Simulation summary

According to PBEsol in Quantum ESPRESSO on r2SCAN+rVV10 geometries, a metal-ferroelectric-metal stack of (001)-oriented Pca2_1 Hf0.5Zr0.5O2 and Si-terminated CoSi2(001) at zero bias (ordered-alloy film of 8 cation layers, fluorite-structure CoSi2 strained to the film lattice, monodomain with sharp interfaces, polarization relative to the cubic fluorite phase) (remark: not checked against measurements; the electrode is strained by up to 5.1%) has an out-of-plane electric field in the film (negative if it opposes the polarization) of -0.4 MV/cm.

At the PBEsol on r2SCAN+rVV10 geometries level, a metal–ferroelectric–metal stack (P4mm BaTiO3 (001) film, IrAl (001) electrodes with Ir termination, short-circuited) (16 cation planes thick, ending in TiO2 below and BaO above, CsCl-type IrAl strained to fit the film, abrupt single-domain model, polarized away from the top interface) (remark: not checked against measurements; the electrode is strained by up to 6.2%; carriers spilled into the film in r2SCAN+rVV10, so barriers and fields reflect a pinned band edge, not the interface) shows an out-of-plane electric field in the film (negative if it opposes the polarization) of 0.3 MV/cm.

According to PBEsol on r2SCAN+rVV10 geometries, a shorted metal-ferroelectric-metal structure of Pca2_1 Hf0.5Zr0.5O2(001) with Mo(110) as top and bottom electrodes (thickness 8 cation layers, ordered alloy, bcc-Mo strained to the film's in-plane lattice, single domain, abrupt interfaces, cubic fluorite as the polarization reference, top interface enriched by 1/2 O per outermost cation, polarization pointing down) (remark: not checked against measurements) has an out-of-plane electric field in the film (negative if it opposes the polarization) of -0.1 MV/cm.

According to TASK on r2SCAN+rVV10 geometries, a metal–ferroelectric–metal stack (P4mm KNbO3 (001) film, IrAl (001) electrodes with Ir termination, short-circuited) (t_FE = 17 cation layers, NbO2-terminated, IrAl (CsCl type) strained to the FE lattice, sharp interfaces, single domain) (remark: not checked against measurements; the electrode is strained by up to 6.1%; sensitive to the k-mesh; carriers spilled into the film in r2SCAN+rVV10, so barriers and fields reflect a pinned band edge, not the interface) has an out-of-plane electric field in the film (negative if it opposes the polarization) of -2.4 MV/cm.

At the TASK on r2SCAN+rVV10 geometries level, a wurtzite AlN(0001) capacitor with short-circuited Ag(111) electrodes (ferroelectric: 8 cation layers, single domain, electrodes: FCC Ag strained to the ferroelectric, interfaces: abrupt) (remark: not checked against measurements; the electrode is strained by up to 5.3%; an electrode reconstructed) shows an out-of-plane electric field in the film (negative if it opposes the polarization) of -8.5 MV/cm.

According to PBEsol on r2SCAN+rVV10 geometries, a shorted capacitor of tetragonal (P4mm) KNbO3 (001) between Rh-ended RhAl(001) electrodes (17 cation planes thick, ending in NbO2, CsCl-type RhAl strained to fit the film, abrupt single-domain model) (remark: not checked against measurements; the electrode is strained by up to 5.6%; sensitive to the k-mesh; carriers spilled into the film in r2SCAN+rVV10, so barriers and fields reflect a pinned band edge, not the interface) has an out-of-plane electric field in the film (negative if it opposes the polarization) of -1.1 MV/cm.

According to PBEsol on r2SCAN+rVV10 geometries, a shorted capacitor of tetragonal (P4mm) KNbO3 (001) between VN(001) electrodes (17 cation planes thick, ending in NbO2, rock-salt VN strained to fit the film, abrupt single-domain model) (remark: not checked against measurements; sensitive to the k-mesh; carriers spilled into the film in r2SCAN+rVV10, so barriers and fields reflect a pinned band edge, not the interface) has an out-of-plane electric field in the film (negative if it opposes the polarization) of -0.1 MV/cm.

According to RPBE on r2SCAN+rVV10 geometries, a shorted capacitor of wurtzite AlN (0001) between Al(110) electrodes (8 cation planes thick, fcc Al strained to fit the film, abrupt single-domain model) (remark: not checked against measurements) has an out-of-plane electric field in the film (negative if it opposes the polarization) of 0.3 MV/cm.

At the TASK on r2SCAN+rVV10 geometries level, a shorted capacitor of wurtzite Al0.67Sc0.33N (0001) on Pt(111) and under Ti-ended TiN(111) (8 cation planes thick, ordered alloy with zigzag chains of the rarer cation, fcc Pt and rock-salt TiN strained to fit the film, abrupt single-domain model, polarized away from the top interface) (remark: not checked against measurements; the top electrode is strained by up to 5.6%) shows an out-of-plane electric field in the film (negative if it opposes the polarization) of 10.2 MV/cm.

At the RPBE on r2SCAN+rVV10 geometries level, a metal–ferroelectric–metal stack (P4mm PbTiO3 (001) film, RuAl (001) electrodes with Ru termination, short-circuited) (t_FE = 17 cation layers, PbO-terminated, RuAl (CsCl type) strained to the FE lattice, sharp interfaces, single domain) (remark: not checked against measurements; the electrode is strained by up to 8.0%) shows an out-of-plane electric field in the film (negative if it opposes the polarization) of 0.4 MV/cm.

At the RPBE on r2SCAN+rVV10 geometries level, a wurtzite Al0.67Sc0.33N(0001) capacitor with short-circuited Al(111) electrodes (8 cation planes thick, ordered alloy with zigzag chains of the rarer cation, fcc Al strained to fit the film, abrupt single-domain model, with 1 N removed and 1 O added for each outermost cation at its top interface, polarized away from the top interface) (remark: not checked against measurements) shows an out-of-plane electric field in the film (negative if it opposes the polarization) of 2.6 MV/cm.

At the RPBE on r2SCAN+rVV10 geometries level, a zero-bias junction of FE HfO2(111) (Pca2_1) with N-terminated WN(0001) on both sides (film: 6 cation layers, single domain, electrodes: NiAs-type WN strained to film, interfaces: abrupt, polarization reference: cubic fluorite) (remark: not checked against measurements; the electrode is strained by up to 5.0%; an electrode reconstructed) shows an out-of-plane electric field in the film (negative if it opposes the polarization) of 5.6 MV/cm.

At the r2SCAN+rVV10 level, a wurtzite ZnO(0001) capacitor with short-circuited Pd(111) electrodes (ferroelectric: 8 cation layers, single domain, electrodes: FCC Pd strained to the ferroelectric, interfaces: abrupt) (remark: not checked against measurements; sensitive to spin; a band edge is near the Fermi level in r2SCAN+rVV10, so carriers may spill into the film) shows an out-of-plane electric field in the film (negative if it opposes the polarization) of 0.7 MV/cm.

At the LDA on r2SCAN+rVV10 geometries level, a shorted metal-ferroelectric-metal structure of Pca2_1 Hf0.5Zr0.5O2(001) with Ag(111) as top and bottom electrodes (8-cation-layer film, cation-ordered, fcc Ag electrodes strained to the film's lattice, monodomain, sharp interfaces, polarization referenced to the cubic fluorite phase) (remark: not checked against measurements) shows an out-of-plane electric field in the film (negative if it opposes the polarization) of 0.8 MV/cm.

At the r2SCAN+rVV10 level, a wurtzite Al0.67Sc0.33N(0001) capacitor with short-circuited Mo(110) electrodes (8 cation planes thick, ordered alloy with zigzag chains of the rarer cation, bcc Mo strained to fit the film, abrupt single-domain model, with 1 N added for each outermost cation at its top interface, polarized toward the top interface) (remark: not checked against measurements) shows an out-of-plane electric field in the film (negative if it opposes the polarization) of 5.3 MV/cm.

According to PBEsol on r2SCAN+rVV10 geometries, a shorted capacitor of polar (Pca21) ZrO2 (001) between N-ended VN(111) electrodes (8 cation planes thick, rock-salt VN strained to fit the film, abrupt single-domain model, polarization counted from cubic fluorite) (remark: not checked against measurements; the electrode is strained by up to 5.0%; an electrode reconstructed) has an out-of-plane electric field in the film (negative if it opposes the polarization) of 2.6 MV/cm.